First-principles data

- GaEt3 adsorbed on amorphous Si3N4 with 4.3 NH2 and 4.3 NH per nm², coverage 0.86 per nm², intact: RPBE-D3//r2SCAN+rVV10 (remark: not checked against measurements; one small patch, and a learned potential made the glass; the surface is metastable, as it has a lower form) electronic adsorption energy ΔE$_{ads}$, exothermic negative -1.23 eV
- CH$_3$NH$_2$/NiSi(010) (Ni/Si-terminated, axis convention b < a < c): optB88-vdW//rev-vdW-DF2 (remark: the same calculation in rev-vdW-DF2 missed its lab check) adsorbate binding energy (negative = attractive) -1.41 eV, E$_{form}$ (ref. CH$_4$(g), NH$_3$(g), H$_2$(g)) -0.38 eV
- MeOH adsorbed on bare monoclinic ZrO2(-111), coverage 0.75 × 10¹⁴ cm⁻², molecular state: HSE06-D3//r2SCAN+rVV10 electronic adsorption energy ΔE$_{ads}$, exothermic negative -1.40 eV
- BF$_3$ adsorbed on hydroxylated α-quartz SiO$_2$(0001) with 9.7 geminal OH groups per nm², coverage 0.70 × 10¹⁴ cm⁻², molecular state: ωB97M-V//r2SCAN+rVV10 (remark: the same calculation in r2SCAN+rVV10 missed its lab check) electronic adsorption energy ΔE$_{ads}$, exothermic negative -0.55 eV
- trisilylamine adsorbed on Ru(0001), with a full layer of H in fcc hollows, coverage 0.99 × 10¹⁴ cm⁻², molecular state: vdW-DF2 (remark: not checked against measurements) electronic adsorption energy ΔE$_{ads}$, exothermic negative -0.47 eV
- BH$_3$ adsorbed on F-precovered Mo(110) with 10.7 F atoms per nm², simulation cell of 1.12 nm² in the surface plane: rev-vdW-DF2 (remark: this method missed its lab check on clean surfaces; the layer rearranges into a higher form than its reference, and a lower one may exist; the layer has a lower arrangement that the search missed) adsorbate binding energy (negative = attractive) -2.53 eV, adsorption energy penalty vs. the clean surface (positive = weaker binding) 0.44 eV
- SF$_6$ adsorbed on H-terminated Si(111), with one H on each top Si atom, coverage 0.87 × 10¹⁴ cm⁻², molecular state: ωB97M-V//r2SCAN+rVV10 (remark: not checked against measurements) electronic adsorption energy ΔE$_{ads}$, exothermic negative -0.18 eV
- NH-adsorbed hydroxylated anatase TiO$_2$ (001) surface, 4.7 terminal OH groups/nm², coverage 0.78 × 10¹⁴ cm⁻², molecular state: ωB97M-V//r2SCAN+rVV10 (remark: not checked against measurements; the real surface's reconstruction is left out; at best metastable, as a reacted form is lower in r2SCAN+rVV10) electronic adsorption energy ΔE$_{ads}$, exothermic negative -1.57 eV
- H$_2$ adsorption on isolated single-layer h-BN without a substrate, coverage 0.74 × 10¹⁴ cm⁻², molecular state: HSE06-D3//r2SCAN+rVV10 (remark: not checked against measurements) electronic adsorption energy ΔE$_{ads}$, exothermic negative -0.06 eV
- atomic Cl adsorbed on fluorinated bixbyite Y2O3(111), with 9.3 F per nm², at an adsorbate coverage of 0.52 per square nanometre: r2SCAN+rVV10 (remark: not checked against measurements; a self-trapped state could be lower; the gap nearly closes, so it's sensitive to the cell and method; one of several forms of this termination) electronic adsorption energy ΔE$_{ads}$, exothermic negative -1.33 eV, adsorption energy referenced to half a gas-phase Cl$_2$ molecule -0.02 eV
- Hf(OEt)4 adsorbed on W(110), with half a layer of O in threefold hollows (2×1), coverage 0.59 per nm², intact: rev-vdW-DF2 (remark: not checked against measurements; counts from the monomer, though the vapour can be largely dimers) electronic adsorption energy ΔE$_{ads}$, exothermic negative -2.40 eV
- 2,4-dimethyl-1,3-pentadiene adsorbed on hydroxylated α-Al2O3(0001), with 15.3 bridging OH per nm², coverage 0.73 per nm², intact: HSE06-D3//r2SCAN+rVV10 (remark: not checked against measurements) electronic adsorption energy ΔE$_{ads}$, exothermic negative -0.83 eV
- (CH3)2NNH2 on the (111) surface of iridium: RPBE//rev-vdW-DF2 (remark: the same calculation in rev-vdW-DF2 missed its lab check) adsorbate binding energy (negative = attractive) -0.47 eV, E$_{form}$ (ref. CH$_4$(g), NH$_3$(g), H$_2$(g)) 3.44 eV
- BCl$_3$/CoSi$_2$(111), clean surface, Si-Co-Si trilayer termination, coverage 0.91 × 10¹⁴ cm⁻², molecular state: r2SCAN+rVV10 (remark: not checked against measurements; at best metastable, as a reacted form is lower in r2SCAN+rVV10) electronic adsorption energy ΔE$_{ads}$, exothermic negative -0.66 eV
- Ta(NMe2)5 adsorbed on fluorinated monoclinic HfO2(-111), with 18.3 F per nm², coverage 0.76 × 10¹⁴ cm⁻², molecular state: r2SCAN+rVV10 in VASP (remark: not checked against measurements; the surface is metastable, as it has a lower form; a bond of the surface opens) electronic adsorption energy ΔE$_{ads}$, exothermic negative -1.94 eV
- TiCl4 adsorbed on 4H-SiC(0001), with one OH on each top Si atom, coverage 1.02 per nm², intact: r2SCAN+rVV10 (remark: not checked against measurements; an idealized termination) electronic adsorption energy ΔE$_{ads}$, exothermic negative -0.40 eV